MgLa2Y (space group P4mm) by MS-B86bl → density of states N(E) averaged over approximately EF ± 0.2 eV 1.277 states/eV per atom, average band velocity magnitude at EF 2.870 10⁵ m/s
MgPd6Zn5(010) surface (space group Cmmm, no. 65), 6.1 Å thick layer by DFT (PBEsol) → density of states N(E) averaged over approximately EF ± 0.2 eV 0.428 states/eV per atom